Computed values

- monoclinic ordered HgS0.5Se0.5 (No. 8), (010)-plane biaxial strain: +1.6%: GGA-PBEsol maximum first-shell S–neighbour separation r_max 2.597 Å, lattice strain perpendicular to the (010) planes -1.788 %